Calculations on an O atom (bonded to 4 Zn; 2.83 Å from the defect) at interstitial H (charge -1; as a hydroxyl; nearest metals Zn at 2.5 Å, Zn at 2.6 Å, In at 2.7 Å, In at 2.8 Å and In at 3.1 Å) in amorphous mixed oxide of indium, gallium and zinc in the atomic proportions 1:3:6 with HSE06 on r²SCAN geometries (remark: such values missed their lab check; a learned potential made the glass; metals trap two of the electrons, and in HSE06 such forms are almost never as stable as charge +1) yield a quadrupole coupling C_Q of ¹⁷O of 0.75 MHz.

Calculations on the band of the antisymmetric N-C stretch of CH3 bonded to N (mixed with the rock of CH3 bonded to N; 3 modes per cell) at the reacting site after the step C-H* + Hf(NMe2)4 → C-Hf(NMe2)3* + HNMe2 on diamond (111) slab with every top-layer C capped by a single H (0.9 nm² cell) with rev-vdW-DF2 (remark: the product may have lower forms) yield a mean length of the stretching bonds of 1.455 Å.

With DD-PBE0 on HSE06 geometries, we obtain for Os on Zr's site in monoclinic ZrO2 [P21/c] (charge +2, spin 1, about C1 symmetry, nucleus: O with 1 Os at 2.01 Å and 3 Zr at 2.21 to 2.35 Å, 2.01 Å from the atom with the most spin) an isotropic ¹⁷O hyperfine coupling a of -3.26 MHz, an axial ¹⁷O hyperfine coupling b (A∥ = a + 2b) of -4.35 MHz, a quadrupole coupling eQVzz/h of ¹⁷O of -5.80 MHz and a net spin on the atom (in its Voronoi cell) of 0.071 electrons.

Calculations on an adsorbed Co monomer on a pseudomorphic Ni double layer on Cu(111) with r²SCAN+rVV10 (remark: this method missed its lab check on metal adatoms; the added element's arrangement is assumed) yield an adsorption energy from the free atom (negative if bound) of -3.632 eV.

With ωB97M-V/C-PCM//B3LYP-D4, we obtain for the aqueous cleavage of the Ge-O bond of Ge(OH)3-OSiH3 (a cluster model of SiGe's oxide) by HF2⁻ (4 further explicit waters, etchant at 1 mol/L, associative path) (remark: this method missed its lab check) a Gibbs energy of the reactant complex relative to the separated reactants (25 °C) of 5.9 kJ/mol, a Gibbs energy of the first transition state relative to the separated reactants (Ge-F forms, 25 °C) of 21.0 kJ/mol, a Gibbs energy of the intermediate relative to the separated reactants (adduct, 25 °C) of 0.9 kJ/mol, a Gibbs energy of the second transition state relative to the separated reactants (Ge-O breaks and H transfer, 25 °C) of 30.6 kJ/mol and a Gibbs energy of the product complex relative to the separated reactants (25 °C) of -16.4 kJ/mol.

With r2SCAN, we obtain for an O atom (bonded to 1 In and 3 Zn at 1.93 to 2.23 Å) in amorphous mixed oxide of indium, gallium and zinc in the atomic proportions 2:1:2 (defect-free, quenched sample 7) (remark: such values missed their lab check; a learned potential made the glass) a quadrupole coupling C_Q of ¹⁷O of -1.69 MHz and a field-gradient asymmetry η of 0.63.

Calculations on the reaction RhCp(CO)2* + O* → Rh(cyclo[CCHCHCHCH])(CO)2* + OH* on Rh(100) with harmonic transition-state theory on rev-vdW-DF2 (remark: this method missed its lab check on barriers; an adsorbate's ring lies on the surface, and has nearly left its metal) yield a log10 of the forward rate constant in s⁻¹ (200 °C, per site at unit coverages) of -0.2, a log10 of the forward rate constant in s⁻¹ (300 °C, per site at unit coverages) of 2.1, a log10 of the forward rate constant in s⁻¹ (400 °C, per site at unit coverages) of 3.7 and a log10 of the backward rate constant in s⁻¹ (300 °C, per site at unit coverages) of -3.2.

With PBEsol, we obtain for layered hexagonal (held flat) ZnO with Na on 8.33% of the cation sites and compensating vacancies on 4.17% of the O sites (stress-free, one quasi-random Zn44Na4O46 cell) (remark: not checked against measurements) a lattice constant a of 3.451 Å and a lattice constant c of 4.461 Å.

With r2SCAN, we obtain for the Σ3 (111)[1-10] symmetric tilt CSL boundary in CsCl-type IrAl with Al substituted by Co (one solute atom per 0.62 nm²) (remark: not checked against measurements; the fracture surfaces are metastable) a Rice-Wang change in the work of separation per solute atom (negative if embrittling) (solute at its most stable site on either fracture surface) of 0.01 eV, a change in the work of separation per area (solute at its most stable site on either fracture surface) of 0.00 J/m² and a free-surface segregation energy from a substitutional site in bulk IrAl (negative if bound) (solute at its most stable site on either fracture surface) of 0.41 eV.

Calculations on AlH(CH3)2* + RuCl4* -> AlH(CH3)2Cl* + RuCl3* on Al/Ru-terminated RuAl (110) with rev-vdW-DF2 (remark: this method missed its lab check; close to its periodic image, so may depend on the cell's size; the barrier may be too low, as DFT didn't follow the whole path) yield an activation barrier from the separately adsorbed reactants of 0.87 eV.

Calculations on the bond-breaking step Ru(CH<sub>2</sub>CHCHCH<sub>2</sub>)(CO)<sub>3</sub>* → Ru(CH<sub>2</sub>CHCHCH)(CO)<sub>3</sub>* + H* on oxygen-precovered ruthenium (0001), 10.1 O nm⁻² (1.59 nm² cell) with r²SCAN+rVV10//rev-vdW-DF2 (remark: the same calculation in rev-vdW-DF2 missed its lab check on clean surfaces' barriers; a ligand is bound by another atom than usual) yield an activation barrier from the adsorbed reactant of 0.99 eV.

With HSE06 ΔSCF on r²SCAN+rVV10 geometries, we obtain for a surface Ga atom (bonded to 5 O; 1.7 Å below the adsorbate-free surface's top heavy atom) beside the adsorbed product of the step TiCl4 → TiCl3* + Cl* on clean β-Ga<sub>2</sub>O<sub>3</sub>(010) surface (coverage 0.73 per nm²) (remark: its lab check passed, but had no case like this; the surface is metastable, as it has a lower form; its calibration, in a metal, may not carry over; the product may have lower forms) a core-level Ga 2p3/2 binding energy (from the vacuum level of the adsorbate-free surface, calibrated to one measured line) of 1124.04 eV.